When monoclinic As2SSe2 (space group C2/m, No. 12) is calculated with r2SCAN+D3(BJ), the mean atomic volume is 24 Å3/atom.

We ran TM on cubic Al2CuO4 (space group Fd-3m, No. 227) and found that its total magnetic moment per atom is 0.1 μB/atom.

When rhombohedral Al4Y2InN7 (space group R3m, No. 160) is calculated with DFT-PBEsol, the directionally averaged hole effective mass (harmonic mean) is 0.676 m0.

When tetragonal InNa2BS4 (space group I-4, No. 82) is calculated with DD-RSH-CAM, the theoretical VBM–CBM gap is 4.2 eV.